DFT results

formula  space group  case  method  remark  result
cubic ordered AlSb0.75As0.25  No. 215  potassium-for-aluminum substitution (K(Al)), ordered alloy  DD-RSH-CAM  spin-orbit coupling matters here, and is left out  (-1/-2) charge transition level above the VBM 0.84 eV; (-1/-2) charge transition level below the CBM 0.64 eV
alpha-quartz SiO2  No. 154  carbon-for-oxygen substitution adjacent to a phosphorus-for-silicon substitution (C(O)–P(Si)), spin-polarized, total moment 0 μB at charge state +3 and 1 μB at charge state +2  DD-r2SCAN  one charge is never the lowest (negative U); the pair isn't bound at some charges; an unsure charge correction  (+3/+2) charge transition level above the VBM 2.97 eV; (+3/+2) charge transition level below the CBM 7.61 eV
alpha-Al2O3  No. 167  arsenic-for-oxygen substitution (As(O)), spin state with total moment 0 μB for defect charge +3 and 1 μB for defect charge +2, metastable form of the defect at charge +3  HSE06  it has rearranged away from the named sites; one charge is never the lowest (negative U)  (+3/+2) charge transition level above the VBM 2.98 eV; (+3/+2) charge transition level below the CBM 5.13 eV
bixbyite Dy2O3  -  interstitial ruthenium atom (Ru(i))  HSE06  a lower state may be missing; less sure for a partly filled d or f shell; the host's gap may be too narrow; this method missed its lab check  (+4/+3) charge transition level above the VBM 0.51 eV; (+4/+3) charge transition level below the CBM 4.95 eV; (+3/+2) charge transition level above the VBM 1.39 eV; (+3/+2) charge transition level below the CBM 4.07 eV; (+2/+1) charge transition level above the VBM 3.59 eV; (+2/+1) charge transition level below the CBM 1.88 eV
rutile MgF2  No. 136  selenium-for-fluorine substitution (Se(F))  r2SCAN with HSE06 band edges  the host's gap may be too narrow; this method missed its lab check  (+1/0) charge transition level above the VBM 3.83 eV; (+1/0) charge transition level below the CBM 5.64 eV; (0/-1) charge transition level above the VBM 5.85 eV; (0/-1) charge transition level below the CBM 3.61 eV
cassiterite (SnO2)  -  carbon-for-oxygen substitution (C(O)), spin moment 0 μB at q = +4, 1 μB at q = +3, metastable structure at q = +4 and +3  HSE06  it has rearranged away from the named sites; one charge is never the lowest (negative U); the same atoms are lower as another defect  (+4/+3) charge transition level above the VBM 1.90 eV; (+4/+3) charge transition level below the CBM 0.96 eV
HfSiO4  I41/amd  N on O's site, net spin 1 μB at charge 0 and 0 μB at charge -1  HSE06  -  (0/-1) charge transition level above the VBM 2.61 eV; (0/-1) charge transition level below the CBM 4.63 eV
Ga3AlP4  P-43m  Sr on Al's site, an ordered alloy  r2SCAN with HSE06 band edges  this method missed its lab check  (0/-1) charge transition level above the VBM 0.75 eV; (0/-1) charge transition level below the CBM 1.54 eV